1. Zr3IrPtAuZn3 (P-6): DFT (r2SCAN) bare conduction-electron plasma energy Ep 3.34 eV, lowest of the three principal unscreened plasma energies 2.51 eV, lowest bulk plasmon energy 13.66 eV, solar absorptance of an opaque sample 42 %, daylight transmittance of a 10 nm film 17 %, hyperbolic bandwidth 0.00 eV
2. Zr3PdN (Cmcm): DFT (r2SCAN) bare conduction-electron plasma energy Ep 3.36 eV, lowest of the three principal unscreened plasma energies 2.86 eV, lowest bulk plasmon energy 14.88 eV, plasmonic FOM (−Re ε/Im ε) at 633 nm 0.05, solar absorptance of an opaque sample 44 %, daylight transmittance of a 10 nm film 25 %